DFT results

According to LAK on r2SCAN geometries, an O atom (bonded to 1 In and 2 Ga; to 1 In, 2 Ga and 1 Zn without the defect; 3.32 Å from the defect) at an O vacancy (charge 0; the missing O was bonded to 1 In, 1 Ga and 2 Zn; nearest metals Zn at 1.8 Å, Ga at 1.9 Å, In at 2.0 Å, Zn at 2.5 Å and Zn at 3.7 Å) in InGaZnO4 (amorphous, quench rate = 270 K/ps) (remark: such values missed their lab check; a learned potential made the glass) has a ¹⁷O C_Q of 2.94 MHz.

According to PBE0-D3(BJ) on r2SCAN+rVV10 geometries, one NO molecule in densified glassy SiO2 (at the migration bottleneck of one glass model, inside a ring with 8 Si and 8 O members, centred 1.68 Å from the nearest atom before gas insertion, tightest contact 2.36 Å from guest N to host O) (remark: not checked against measurements; the glass is a bond-switching model; the search can miss sites where the gas takes an electron or reacts; a lower path may be missing) has an E_a for permeation (highest transition state on the easiest route through the glass vs. the free gas) of 1.48 eV and a percolation barrier for diffusion through the glass, measured from the deepest site of 1.66 eV.